monoclinic YScN2 (space group C2, no. 5) (+2% biaxial strain in the (010) plane, other dimensions held) was studied in DFT (r2SCAN), where its mean distance to the nearest neighbour equals 2.317 Å, its shortest distance from Y to its first shell of neighbours equals 2.376 Å and its longest distance from Y to its first shell of neighbours equals 2.459 Å.